Computed values

DLPNO-CCSD(T)/CBS//B3LYP-D4 plus ωB97M-V/SMD solvation gives the aqueous reaction with reactants B(OH)2(NHBH2) and H2O and products BH2(NH2) and B(OH)3 (1 M undissociated species in pure water, implicit solvent only) (remark: checked against only a few measurements) a Gibbs free energy of reaction at 25 °C of -44.0 kJ mol⁻¹.

PBE0-D3(BJ)/SMD//B3LYP-D4 gives the aqueous reaction with reactants SiF(OSiH3)3 and H2O2 and products SiF(OOH)(OSiH3)2 and SiH3(OH) (1 M undissociated species in pure water, implicit solvent only) (remark: checked against only a few measurements) a Gibbs free energy of reaction at 25 °C of 37.7 kJ mol⁻¹.

LC-ωPBE-D3(BJ)/SMD//B3LYP-D4 gives the aqueous reaction with reactants H2O and SiF2(OH)(OSiF3) and products SiF3(OH) and SiF2(OH)2 (1 M undissociated species in pure water, implicit solvent only) (remark: checked against only a few measurements) a Gibbs free energy of reaction at 25 °C of -9.6 kJ mol⁻¹.

PBE0-D3(BJ)/SMD//B3LYP-D4 predicts that the aqueous reaction HF + Sc(OH)2(OScF(OH)(H2O))(H2O) → ScF2(OH)(H2O) + Sc(OH)3(H2O) (undissociated molecules at 1 mol/L in pure water, no explicit solvent) (remark: checked against only a few measurements; the continuum hydrates HF too weakly) has a Gibbs free energy of reaction at 25 °C of -25.4 kJ mol⁻¹.

LC-ωPBE-D3(BJ)/SMD//B3LYP-D4 gives the reaction of Ta(O)(OH)2(OTa(O)(OH)2) with H3PO4 in water to give Ta(O)(OH)2(OP(O)(OH)2) and Ta(O)(OH)3 (1 M undissociated species in pure water, implicit solvent only) (remark: checked against only a few measurements) a Gibbs free energy of reaction at 25 °C of 0.1 kJ mol⁻¹.

r2SCAN-D4/SMD//B3LYP-D4 predicts that the aqueous reaction with reactants HOCl and SiH(OSiH3)3 and products HCl and Si(OH)(OSiH3)3 (1 M undissociated species in pure water, implicit solvent only) (remark: checked against only a few measurements) has a Gibbs free energy of reaction at 25 °C of -359.6 kJ mol⁻¹.

ωB97M-V/C-PCM//B3LYP-D4 predicts that the aqueous reaction Si(OH)(CH3)2(OSi(OH)3) + H3PO4 → Si(OH)(CH3)2(OP(O)(OH)2) + Si(OH)4 (undissociated molecules at 1 mol/L in pure water, no explicit solvent) (remark: checked against only a few measurements) has a Gibbs free energy of reaction at 25 °C of 0.8 kJ mol⁻¹.

r2SCAN-D4/SMD//B3LYP-D4 gives the aqueous reaction HF + GeHF(SiH3)2 → GeF2(SiH3)2 + H2 (undissociated molecules at 1 mol/L in pure water, no explicit solvent) (remark: checked against only a few measurements; the continuum hydrates HF too weakly) a Gibbs free energy of reaction at 25 °C of -49.5 kJ mol⁻¹.

DLPNO-CCSD(T)/CBS//B3LYP-D4 plus ωB97M-V/SMD solvation gives the solution-phase reaction H3PO4 + Si(OH)(OSiH3)3 → H2O + Si(OSiH3)3(OP(O)(OH)2) with water as the solvent (1 M undissociated species in pure water, implicit solvent only) (remark: checked against only a few measurements) a Gibbs free energy of reaction at 25 °C of 6.4 kJ mol⁻¹.

LC-ωPBE-D3(BJ)/SMD//B3LYP-D4 predicts that the reaction of HF with Si(OSiH3)3(OP(O)(OH)2) in aqueous solution to form SiF(OSiH3)2(OP(O)(OH)2) and SiH3(OH) (1 M undissociated species in pure water, implicit solvent only) (remark: checked against only a few measurements; the continuum hydrates HF too weakly) has a Gibbs free energy of reaction at 25 °C of -19.0 kJ mol⁻¹.

DLPNO-CCSD(T)/CBS//B3LYP-D4 plus ωB97M-V/SMD solvation gives the aqueous-phase reaction HF + Si(CH3)3(OSi(OH)3) → SiF(CH3)3 + Si(OH)4 (1 M undissociated species in pure water, implicit solvent only) (remark: checked against only a few measurements; the continuum hydrates HF too weakly) a Gibbs free energy of reaction at 25 °C of -36.7 kJ mol⁻¹.

LC-ωPBE-D3(BJ)/SMD//B3LYP-D4 gives the aqueous reaction Si(OH)(CH3)3 + H2O → CH4 + Si(OH)2(CH3)2 (undissociated molecules at 1 mol/L in pure water, no explicit solvent) (remark: checked against only a few measurements) a Gibbs free energy of reaction at 25 °C of -101.0 kJ mol⁻¹.

ωB97M-V/SMD//B3LYP-D4 gives the aqueous reaction Br2 + InCl2(NH2)(H2O) → NH2Br + InBrCl2(H2O) (undissociated molecules at 1 mol/L in pure water, no explicit solvent) (remark: checked against only a few measurements) a Gibbs free energy of reaction at 25 °C of -5.5 kJ mol⁻¹ and an electronic reaction energy of -5.5 kJ mol⁻¹.

ωB97M-V/C-PCM//B3LYP-D4 gives the aqueous reaction with reactants H2O2 and Si(OH)2(SiH3)2 and products Si(OH)2(OOH)(SiH3) and SiH4 (1 M undissociated species in pure water, implicit solvent only) (remark: checked against only a few measurements) a Gibbs free energy of reaction at 25 °C of -109.2 kJ mol⁻¹.

LC-ωPBE-D3(BJ)/SMD//B3LYP-D4 gives the reaction in water with reactants H3PO4 and Ti(OH)3(OTiF3) and products TiF3(OP(O)(OH)2) and Ti(OH)4 (1 M undissociated species in pure water, implicit solvent only) (remark: checked against only a few measurements) a Gibbs free energy of reaction at 25 °C of 23.7 kJ mol⁻¹.

PBE0-D3(BJ)/SMD//B3LYP-D4 gives the reaction of Si(OH)3(CH(SiH3)2) with H2O in water to yield Si(OH)4 and SiH3(CH2SiH3) (1 M undissociated species in pure water, implicit solvent only) (remark: checked against only a few measurements) a Gibbs free energy of reaction at 25 °C of -86.5 kJ mol⁻¹.

LC-ωPBE-D3(BJ)/SMD//B3LYP-D4 predicts that the aqueous reaction Si(OH)2(OSiH3)(CH2CH2CH3) + HF → SiF(OH)2(CH2CH2CH3) + SiH3(OH) (undissociated molecules at 1 mol/L in pure water, no explicit solvent) (remark: checked against only a few measurements; the continuum hydrates HF too weakly) has a Gibbs free energy of reaction at 25 °C of -29.3 kJ mol⁻¹.

DLPNO-CCSD(T)/CBS//B3LYP-D4 plus ωB97M-V/SMD solvation predicts that the aqueous reaction with reactants CH3C(O)OOH and Ge(OH)(GeH3)2(SiH3) and products CH3COOH and Ge(OH)(GeH3)2(OSiH3) (1 M undissociated species in pure water, implicit solvent only) (remark: checked against only a few measurements) has a Gibbs free energy of reaction at 25 °C of -450.6 kJ mol⁻¹.

ωB97M-V/SMD//B3LYP-D4 gives the aqueous reaction HF + H11N5Si3 (SMILES N[Si]1(N)N[SiH2]N[SiH2]N1) → SiF(NH2)2(NHSiH2NHSiH2NH2) (1 M undissociated species in pure water, implicit solvent only) (remark: checked against only a few measurements; the continuum hydrates HF too weakly) a Gibbs free energy of reaction at 25 °C of -69.5 kJ mol⁻¹ and an electronic reaction energy of -107.5 kJ mol⁻¹.

ωB97M-V/C-PCM//B3LYP-D4 gives the aqueous reaction H2O + GeF3(GeH3) → GeH4 + GeF3(OH) (undissociated molecules at 1 mol/L in pure water, no explicit solvent) (remark: checked against only a few measurements) a Gibbs free energy of reaction at 25 °C of 16.8 kJ mol⁻¹.

ωB97M-V/SMD//B3LYP-D4 predicts that the aqueous reaction with reactants HF and Ge(GeH3)3(SiH2OH) and products SiH2F(OH) and GeH(GeH3)3 (1 M undissociated species in pure water, implicit solvent only) (remark: checked against only a few measurements; the continuum hydrates HF too weakly) has a Gibbs free energy of reaction at 25 °C of -122.7 kJ mol⁻¹ and an electronic reaction energy of -112.5 kJ mol⁻¹.

ωB97M-V/SMD//B3LYP-D4 gives the aqueous reaction CH3C(O)OOH + GeH(SiH3)3 → CH3COOH + Ge(OH)(SiH3)3 (undissociated molecules at 1 mol/L in pure water, no explicit solvent) (remark: checked against only a few measurements) a Gibbs free energy of reaction at 25 °C of -343.7 kJ mol⁻¹ and an electronic reaction energy of -351.4 kJ mol⁻¹.

ωB97M-V/C-PCM//B3LYP-D4 predicts that the reaction of Si(OH)3(OGe(OH)3) with H2O2 in water to yield Ge(OH)3(OOH) and Si(OH)4 (1 M undissociated species in pure water, implicit solvent only) (remark: checked against only a few measurements) has a Gibbs free energy of reaction at 25 °C of 20.3 kJ mol⁻¹.

ωB97M-V/SMD//B3LYP-D4 gives the reaction of Si(OH)3(OGe(OH)3) with HCl in water to yield Si(OH)4 and GeCl(OH)3 (1 M undissociated species in pure water, implicit solvent only) (remark: checked against only a few measurements) a Gibbs free energy of reaction at 25 °C of -30.9 kJ mol⁻¹ and an electronic reaction energy of -24.4 kJ mol⁻¹.